Calculated properties

We ran r2SCAN on Cu4Ge (P4/nbm, No. 125) and found that its V/N is 13 A^3/atom. We ran LDA+SOC on 2H-WS2 (+2.4% shear strain between [1-100] and [0001]) and found that its computed lowest direct bandgap is 1.655 eV. Measurements on unstrained WS2 (P63/mmc) find a smallest direct gap of 2.0 eV (300 K, A exciton transition energy, exciton binding not added). When Mo2VSnSe8 (P3m1, No. 156) is calculated with TM (remark: doubtful: it includes the strain energy of another functional's geometry), the ΔH_f is -0.5 eV atom⁻¹. When Hf3Ru4Zn (R-3m, No. 166) (+3% biaxial strain in the (0001) plane) is calculated with HSE06, the average DOS within approximately ±0.2 eV of the Fermi level is 0.314 states/eV per atom, the E_strained − E_unstrained is 30.99 meV/atom and the average in-plane stress (σ_xx + σ_yy)/2 (tensile > 0) is 10.19 GPa.